Simulation summary

With DFT (r2SCAN), we obtain for Ba2Fe2LiN3 (space group C2/c, No. 15) a K_0 of 69 GPa.

Calculations on H9K2Mn (space group P-62m, No. 189) with DFT (r2SCAN) yield an in-plane (ab) electron effective mass of 5.8 mₑ and an electron effective mass along the c axis of 1.8 mₑ.

With DFT (r2SCAN), we obtain for Ag2Ba5OPd (space group Cmc21, No. 36) a closest Ba–O contact distance of 2.40 angstrom, a closest Ba–Pd contact distance of 3.10 angstrom and a closest Ba–Ag contact distance of 3.44 angstrom.

Calculations on Bi2Pt3 (space group Ibam, No. 72) with DFT (r2SCAN) yield an enthalpy of formation of -0.14 eV/atom.

Calculations on Cm2(CN2)NCl (space group Cmmm, No. 65) with DFT (r2SCAN) yield a volume of 16.6 Å3/atom.

Calculations on InCrF3 (space group P-1) with r2SCAN+U+rVV10 shifted to the HSE06 gap yield a static index of refraction (electronic only) of 2.53, a high-frequency dielectric constant of 6.38, an optical anisotropy Δn in the long-wavelength limit of 1.510, a direct-transition absorption onset at α = 1 × 10⁴ cm⁻¹ of 2.11 eV, a computed E_onset − E_g of 0.40 eV and a direct-transition absorption onset at α = 10 × 10⁴ cm⁻¹ of 2.11 eV.

With DFT (r2SCAN), we obtain for Li2AgIrF8 (space group Cmmm) a splitting between the top valence band and the next same-spin band of 0.25 eV.

Calculations on PbCH5SBr3 (space group Pm) with DFT (r2SCAN) yield a volume of 19.8 Å3/atom.

With DFT (r2SCAN), we obtain for Pt2RhV (space group P4/mmm, No. 123) a volume of 14.3 Å3/atom.

Calculations on Al2PrZn2 (space group I4/mmm, No. 139) with DFT (r2SCAN) yield a 5d orbital population per Pr atom (occupied states) of 2.6, a band center ε_5d − E_F of occupied Pr states of -1.98 eV, a 3d orbital population per Zn atom (occupied states) of 9.9, a band center ε_3d − E_F of occupied Zn states of -7.60 eV, a 3p orbital population per Al atom (occupied states) of 2.6 and a band center ε_3p − E_F of occupied Al states of -3.07 eV.

With DFT (r2SCAN), we obtain for EuMgZnN2 (space group P3m1) a Eu magnetic moment of 6.68 μB.

With DFT (r2SCAN), we obtain for Au2Ba2Sr (space group P4/mbm, No. 127) a total DOS at the Fermi energy calculated with SOC of 0.77 per eV per atom.

Calculations on Ca4BiS2 (space group Cmcm) with r2SCAN+rVV10 yield a conduction-band effective mass of 0.46 mₑ.

Calculations on NbFeRuPt (space group Pmmm) with DFT (r2SCAN) yield an interband ε_2 averaged over 800–2500 nm of 31.

With DFT (r2SCAN), we obtain for Ag3Al3Ga (space group P63/m, No. 176) a 3p orbital population per Al atom (occupied states) of 2.2 and a band center ε_3p − E_F of occupied Al states of -4.58 eV.

Calculations on CuInSe2TeZr (space group Cmcm, No. 63) with r2SCAN+rVV10 yield an avg. Bader charge (Cu) of 0.21 e, an avg. Bader charge (In) of 0.67 e, an avg. Bader charge (Zr) of 1.91 e, an avg. Bader charge (Te) of -0.77 e and an avg. Bader charge (Se) of -1.01 e.

With DFT (r2SCAN), we obtain for SnAs2Se4 (space group Cmcm) a principal EFG component V_zz at the Sn site of 24.6 ×10²¹ V/m², a Sn quadrupolar asymmetry parameter η_Q of 0.45, a principal EFG component V_zz at the As site of -2.80 ×10²¹ V/m², an As quadrupolar asymmetry parameter η_Q of 0.17, an As quadrupolar coupling magnitude of 21.1 MHz and a highest As NQR frequency of 10.6 MHz.

Calculations on S2SbY4 (space group Cmcm, No. 63) with DFT (r2SCAN) yield a 3p orbital population per S atom (occupied states) of 4.6 and a band center ε_3p − E_F of occupied S states of -5.39 eV.

Calculations on Cl8LiRbSb2 (space group P-1, No. 2) with r2SCAN+rVV10 yield a computed band gap of 3.42 eV.

Calculations on H3Li2N2Na (space group Pm, No. 6) with DFT (r2SCAN) yield an avg. Bader charge (Na) of 0.84 e, an avg. Bader charge (Li) of 0.87 e, an avg. Bader charge (N) of -1.65 e and an avg. Bader charge (H) of 0.24 e.

With DFT (r2SCAN), we obtain for Nb5Ta4Zr (space group P4/mmm, No. 123) a reflectivity for light of wavelength 450 nm of 48 %, a reflectivity for light of wavelength 550 nm of 44 %, a reflectivity for light of wavelength 633 nm of 58 % and a reflectivity for light of wavelength 650 nm of 60 %.

Calculations on C2Nb3Sn2Zr (space group P3m1, No. 156) with DFT (r2SCAN) yield a principal EFG component V_zz at the Zr site of 3.85 ×10²¹ V/m², a Zr quadrupolar asymmetry parameter η_Q of 0.00, a Zr quadrupolar coupling magnitude of 16.4 MHz and a highest Zr NQR frequency of 4.92 MHz.

Calculations on Br4PbSr (space group P2/m, No. 10) with hybrid DFT (HSE06) yield a computed direct band gap of 4.29 eV, a computed electronic band gap E_g with SOC included of 3.51 eV and a computed smallest direct gap including spin–orbit coupling (SOC) of 3.67 eV.

With DFT (r2SCAN), we obtain for O6ThTi2 (space group C2/m, No. 12) an elastic modulus c44 of 93.7 GPa, an elastic modulus c55 of 83.9 GPa, an elastic modulus c66 of 47.8 GPa, an elastic modulus c15 of 23.4 GPa, an elastic modulus c25 of -3.8 GPa and an elastic modulus c35 of -29.6 GPa.